{"formula": "Cs2TeCl4I2", "sg": "I4/mmm, No. 139", "case": "neutral I-on-Te antisite, 36 atoms/cell", "xc": "DFT (PBEsol)", "calculated ε(lowest unoccupied) − ε(highest occupied) [eV]": 0.000}
{"formula": "Rh6SrSbAs3", "sg": "P-6m2, No. 187", "xc": "DFT (LDA)", "density of states within about 0.4 eV of the Fermi energy [states/eV per atom]": 0.510}
{"formula": "Ti2CSb", "sg": "P63/mmc, No. 194", "xc": "MACE-MPA-0 (machine-learned potential)", "formation energy [eV/atom]": -0.7}
{"formula": "SiS", "case": "2D form", "xc": "HSEsol", "ionisation energy [eV]": 5.5}
{"formula": "SnHgAg2Se2Te2", "sg": "C2, No. 5", "case": "Pb substituting for Ag, site fraction 1/8", "xc": "vdW-DF-cx", "remark": "doubtful: it includes the strain energy of another functional's geometry", "ΔE_sub [eV]": 0.0}
{"formula": "V3O7", "sg": "Pmmn, No. 59", "xc": "rVV10", "remark": "doubtful: the moment doesn't fit the electron count, so bands are partly filled on this k-mesh", "largest local spin magnetic moment μ_spin [μ_B]": 0.333}
{"formula": "Ca6S5 (010) surface", "sg": "C2/m, No. 12", "case": "17.9 Å slab", "xc": "DFT (LDA)", "EA [eV]": 2.9}
{"formula": "Sn8Au7AgSb8", "sg": "P1, No. 1", "xc": "PET-MAD-S 1.6 (machine-learned potential)", "remark": "doubtful: the cell and its end members may not have kept one structure", "mixing enthalpy with respect to Pbca AuSnSb and Pbca AgSnSb [meV atom⁻¹]": 5.997}